| formula | space group | functional | remark | result |
|---|---|---|---|---|
| AlFe6Ge | #65 | r²SCAN | - | mean atomic volume 12 Å³ per atom |
| Ni2MgAsO6 | #1 | r2SCAN+U | - | effective mass of holes at 13° to the c-axis 6.2 m₀; hole effective mass at 13° from the normal to the ac plane 6.4 m₀; valence-band hole effective mass at an angle of 2° to a 21 m₀ |
| Zr8VSn2 | Immm | r²SCAN | metallic, and in good metals electrons carry most of the heat | B/G ratio 2.21; longitudinal sound velocity 4.75 km/s; sound velocity vT (shear mode) 2.52 km/s; Debye-averaged speed of sound 2.82 km/s; Debye temperature 298 K; minimum lattice thermal conductivity κ_min 0.69 W/m·K |
| Cs4Pm3BiS8 | R-3m | r2SCAN+rVV10 shifted to the HSE06 gap | - | long-wavelength refractive index 2.29; high-frequency dielectric constant 5.24; refractive index at a wavelength of 589 nm 2.42; optical anisotropy Δn in the long-wavelength limit 0.108; Δn at 589 nm 0.143; Abbe value 13 |
| Pd3Mg2Sr | #191 | r²SCAN | - | mean atoms-in-molecules (AIM) charge on Sr 1.37 e; mean atoms-in-molecules (AIM) charge on Mg 1.48 e; mean atoms-in-molecules (AIM) charge on Pd -1.45 e |
| MgIr4Zn2Ge | P4/mmm | r²SCAN | - | Ir 5d partial density of states at the Fermi level per eV per Ir atom 0.30; Zn 3d partial density of states at the Fermi level per eV per Zn atom 0.016; Ge 4s partial density of states at the Fermi level per eV per Ge atom 0.016; Ge 4p partial density of states at the Fermi level per eV per Ge atom 0.14 |
| Sr2Pt4Zn3In | P-4m2 | r²SCAN | - | Sr 4d partial density of states at the Fermi level per eV per Sr atom 0.32; Pt 5d partial density of states at the Fermi level per eV per Pt atom 0.17; Zn 3d partial density of states at the Fermi level per eV per Zn atom 0.008; In 5s partial density of states at the Fermi level per eV per In atom 0.081; In 5p partial density of states at the Fermi level per eV per In atom 0.61 |
| Al2Zn | #164 | r²SCAN | - | unscreened Drude plasma energy 11.25 eV; smallest eigenvalue of the unscreened plasma frequency tensor 11.02 eV; position of the lowest plasmon resonance 15.14 eV; −ε1/ε2 at 633 nm 1.6; opaque-surface solar absorptance α_sol 12 %; luminous transmittance of a 10 nm thick film 8 % |
| Y5GeP4 | I4/m | r²SCAN | - | ρλ along the worst axis 37.9 ×10⁻¹⁶ Ω m² |
| LaUTiO6 | P-31c | r2SCAN+U shifted to the HSE06 gap | - | long-wavelength refractive index 2.08; high-frequency dielectric constant 4.33; refractive index at a wavelength of 589 nm 2.14; optical anisotropy Δn in the long-wavelength limit 0.150; Δn at 589 nm 0.167; Abbe value 27 |
| FeCaTeO6 | #149 | r2SCAN+U shifted to the HSE06 gap | - | n⊥c (λ = 589 nm) 2.11; refractive index nc at 589 nm 2.00 |
| Y4Te3Se2S2 | #12 | r2SCAN+rVV10 | - | energy separation between the two highest valence bands 0.03 eV |
| Zn6Ag2Cu | #15 | r²SCAN | - | ΔHf 0.0 eV/atom |
| La3SbS5Cl2 | #9 | r2SCAN+rVV10 | - | principal component of the electric field gradient at the antimony site -24.4 ×10²¹ V/m²; η of the EFG at Sb 0.24; absolute value of the nuclear quadrupole coupling constant of antimony 321 MHz; highest zero-field quadrupole resonance frequency of the Sb nuclei 95.2 MHz |
| PdRhLaGe2 | #129 | r²SCAN | - | mean atoms-in-molecules (AIM) charge on La 1.61 e; mean atoms-in-molecules (AIM) charge on Rh -0.93 e; mean atoms-in-molecules (AIM) charge on Pd -0.60 e; mean atoms-in-molecules (AIM) charge on Ge -0.04 e |
| AuAgF3 | #59 | r²SCAN | - | mean atomic volume 15 Å³ per atom |